{"compound": "(21-3)-oriented Ni₁₃Pd₂ surface", "space_group": "P-1", "method": "RPBE", "non-dissociative O₂ adsorption energy with the RPBE functional [eV]": -1.58}
{"compound": "(010)-oriented long-period superstructure ε-Cu₃Sn surface", "method": "RPBE", "non-dissociative O₂ adsorption energy with the RPBE functional [eV]": -0.34}
{"compound": "CoPd2Pt2", "space_group": "R-3m", "system": "(0001) surface", "method": "RPBE", "non-dissociative O₂ adsorption energy with the RPBE functional [eV]": -0.29}
{"compound": "(001)-oriented IrPt₅Ge₃ surface", "space_group": "I-4m2", "method": "RPBE", "non-dissociative O₂ adsorption energy with the RPBE functional [eV]": -0.23}